r2SCAN run on Mg₄Y₃Ca [P4/mmm] finished: universal anisotropy index = 1.7
r2SCAN run on Ti4Nb4Al [Fmmm] finished: universal anisotropy index = 1.2
r2SCAN run on Zn₂Cu₂Ca₃Sb₄ [P3̄m1] finished: universal anisotropy index = 2.0
r2SCAN run on Zr3Rh2IrZn3 [P-62m] finished: universal anisotropy index = 2.1